We ran GGA-PBEsol on cubic perovskite BaRuO3 (Pm-3m) and found that its spin polarisation near the Fermi level is 3.64 %.